With r2SCAN+rVV10, we obtain for La4AuTe2Se in P2/m, no. 10 an EFG V$_{zz}$ (Au) of -27.0 ×10²¹ V/m², an asymmetry parameter of the electric field gradient at Au of 0.77, a size of the Au NMR quadrupolar coupling C$_Q$ of 358 MHz and a max. NQR freq. (Au) of 196 MHz. With r2SCAN, we obtain for LaIrPtAl5 in Imm2 a size of the Ir NMR quadrupolar coupling C$_Q$ of 19.0 MHz, a max. NQR freq. (Ir) of 10.2 MHz, an EFG V$_{zz}$ (Pt) of 3.71 ×10²¹ V/m² and an asymmetry parameter of the electric field gradient at Pt of 0.22. With r2SCAN, we obtain for Ca$_2$Ir$_2$Ge$_2$B in C2/m, No. 12 an EFG V$_{zz}$ (Ir) of 4.93 ×10²¹ V/m² and an asymmetry parameter of the electric field gradient at Ir of 0.55. With r2SCAN+U, we obtain for CrIrF6 in R-3 a size of the Ir NMR quadrupolar coupling C$_Q$ of 28.8 MHz and a max. NQR freq. (Ir) of 14.4 MHz. With r2SCAN with HSE06 band edges, we obtain for Mg on Sc's site in thortveitite (Sc2Si2O7) in C2/m (in the growth that favours it most) (remark: further charges may be stable) a formation energy with the Fermi level at midgap of 0.02 eV. Calculations on free holes in Cu$_2$HgGeSe$_2$S$_2$ in Fmm2, No. 42 with HSE06+SOC yield a maximum power factor divided by relaxation time at 300 K with a Seebeck coefficient magnitude of at least 100 μV/K of 13 ×10¹⁰ W/(m K² s). With r2SCAN+rVV10 shifted to the HSE06 gap, we obtain for RbCuPu$_2$Se$_4$ in Cmcm, No. 63 a photon energy at which the direct absorption coefficient reaches 10 μm⁻¹ of 2.02 eV. With r2SCAN, we obtain for VCoSi in P2$_1$/m, No. 11 an occupied V 3d band center relative to the Fermi level of -2.03 eV. Calculations on a Cu substitutional on Mg in MgSeO$_4$ (magnesium selenate) in Pnma, No. 62 (equilibrated with the crystal's decomposition phases) with r2SCAN with HSE06 band edges (remark: further charges may be stable) yield an E$_{form}$ at the VBM (q = +1) of -0.99 eV and an E$_{form}$ at the VBM (q = 0) of 0.24 eV. Calculations on electrons in Yb3PbO in Pm-3m with HSE06+SOC yield an absolute Seebeck coefficient S(T = 300 K) at doping level N = 1e+18 cm⁻³ of -138 μV/K, an absolute Seebeck coefficient S(T = 300 K) at doping level N = 1e+19 cm⁻³ of -231 μV/K, an absolute Seebeck coefficient S(T = 300 K) at doping level N = 1e+20 cm⁻³ of -87 μV/K and an absolute Seebeck coefficient S(T = 300 K) at doping level N = 1e+21 cm⁻³ of -12 μV/K. Calculations on MnGa$_2$Al$_6$ in P$\bar{6}$2m, No. 189 with r2SCAN yield a Curie temperature of 737 K, a T$_{MFA}$ of 906 K, a paramagnetic Curie–Weiss temperature of 906 K and a magnon bandwidth W of 313 meV. With HSE06+SOC, we obtain for MgIn$_2$Se$_4$ (magnesium indium selenide) in R$\bar{3}$m, No. 166 an intrinsic a-axis thermopower at 600 K of -792 μV/K and a Seebeck tensor component S$_{cc}$ at 600 K without doping of -1022 μV/K.